First-principles data

crystal & space group & case & theory & remark & result \\
\hline
Mg2Pd3Sn & C2/m, monoclinic & - & PBEsol & - & electronic density of states near the Fermi level (within about 0.4 eV) 0.363 states/eV per atom; VRH shear modulus G 39.08 GPa; VRH-averaged elastic modulus E 105.9 GPa; Poisson's ratio (Voigt–Reuss–Hill average) 0.354; polycrystalline longitudinal elastic wave velocity v_l 4.560 km s⁻¹; transverse wave speed c_T in a polycrystalline solid 2.166 km s⁻¹ \\
Al4AsP3 & Pm-3m & - & r²SCAN & doubtful & electronic density of states near the Fermi level (within about 0.4 eV) 0.321 states/eV per atom \\
Zr3In2Al & P4/mmm, tetragonal & point defect Tl(Al), 1 out of 4 & optB88-vdW & - & electronic density of states near the Fermi level (within about 0.4 eV) 0.692 states/eV per atom \\
Ti6CSb2 & P-62m, hexagonal & - & r²SCAN & - & electronic density of states near the Fermi level (within about 0.4 eV) 0.841 states/eV per atom \\
Sr4MgZn3 & Pmm2 & neutral Mg-on-Sr antisite (next to 7 Zn), 32-atom cell & vdW-DF2 & - & electronic density of states near the Fermi level (within about 0.4 eV) 0.848 states/eV per atom \\
La2AgAl7 & P-4m2 & Ge substituting for Al (site 2 of 5), 1 in 28 & r²SCAN & - & electronic density of states near the Fermi level (within about 0.4 eV) 0.347 states/eV per atom \\
In2CuMnS4 & I-42m & neutral S vacancy, 32-atom cell & HSE06 & - & electronic density of states near the Fermi level (within about 0.4 eV) 0.075 states/eV per atom; spin polarization around the Fermi energy 45.99 %; net spin magnetization integrated over the cell 18 μB; highest spin moment of any atom 4.435 μB \\
HfZrNbN2 & R3m & - & LDA & - & electronic density of states near the Fermi level (within about 0.4 eV) 0.375 states/eV per atom \\
Ba2Pd6AuB & R-3m, rhombohedral & point defect Pd(Au)×, calculated in a cell of 40 atoms & HISS & - & electronic density of states near the Fermi level (within about 0.4 eV) 0.184 states/eV per atom \\
La3ScZn4 & P4/mmm, tetragonal & point defect V(Zn)× (5-fold site), calculated in a cell of 32 atoms & HSE06 & - & electronic density of states near the Fermi level (within about 0.4 eV) 0.785 states/eV per atom \\
Ta5NbMo6 & Immm, orthorhombic & point defect Nb(Ta)× (site 1 of 3), calculated in a cell of 24 atoms & HSE06 & - & electronic density of states near the Fermi level (within about 0.4 eV) 0.644 states/eV per atom \\
BaInP & Pnma, orthorhombic & - & sX-LDA & - & electronic density of states near the Fermi level (within about 0.4 eV) 0.169 states/eV per atom \\
Sc3Co2Ga & P4/mmm, tetragonal & point defect V(Sc)× (13-fold site), calculated in a cell of 24 atoms & PBEsol+SOC & doubtful & electronic density of states near the Fermi level (within about 0.4 eV) 0.584 states/eV per atom; net spin magnetization integrated over the cell 0.145 μB; highest spin moment of any atom 0.449 μB; max. abs. orbital moment on a single atom 0.026 μB \\
Ag2GaAl4 & R-3m, rhombohedral & point defect Cd(Ag), 1 out of 8 & r2SCAN+SOC & - & electronic density of states near the Fermi level (within about 0.4 eV) 0.306 states/eV per atom \\
La4GeAs2 & I-42d, tetragonal & - & HISS & - & electronic density of states near the Fermi level (within about 0.4 eV) 0.720 states/eV per atom \\
CaY2ZrAs4 & P2/m & Si substituting for As (next to 1 Ca, 3 Y and 2 Zr), 1 in 16 & r2SCAN+D3(BJ)-ATM & - & electronic density of states near the Fermi level (within about 0.4 eV) 0.216 states/eV per atom \\
Y8Ge5Te & I-4, tetragonal & - & SCAN & - & electronic density of states near the Fermi level (within about 0.4 eV) 0.660 states/eV per atom \\
VNiGa & I4mm & neutral V-on-Ni antisite, 27-atom cell & r²SCAN & doubtful & electronic density of states near the Fermi level (within about 0.4 eV) 0.662 states/eV per atom; spin polarization around the Fermi energy -4.64 %; net spin magnetization integrated over the cell 3.843 μB; highest spin moment of any atom 1.655 μB \\
CoSiGe & P4/nmm, tetragonal & - & HSE06 & - & electronic density of states near the Fermi level (within about 0.4 eV) 0.246 states/eV per atom \\
VPd2 & C2/m, monoclinic & - & AM05 & - & electronic density of states near the Fermi level (within about 0.4 eV) 0.860 states/eV per atom \\
Ti4RuNi3Si4 & Pm, monoclinic & point defect Sb(Si) (site 4 of 4), 1 out of 8 & r2SCAN+rVV10 & - & electronic density of states near the Fermi level (within about 0.4 eV) 0.614 states/eV per atom \\
Cs2MoBr6 & Fm-3m, cubic & point defect Se(Br), 1 out of 24 & GAM & - & electronic density of states near the Fermi level (within about 0.4 eV) 0.382 states/eV per atom; spin polarization around the Fermi energy 94.99 %; net spin magnetization integrated over the cell 7 μB; highest spin moment of any atom 1.912 μB \\
WSi4C5 & R3m, rhombohedral & point defect P(C) (site 1 of 5), 20% P-doped & PBEsol & doubtful: the average over energy may be far from the value at the Fermi level itself, and can even change the other way & electronic density of states near the Fermi level (within about 0.4 eV) 0.183 states/eV per atom \\
YSc2Pt9 & P4/mmm, tetragonal & - & HSE06 & - & electronic density of states near the Fermi level (within about 0.4 eV) 0.535 states/eV per atom \\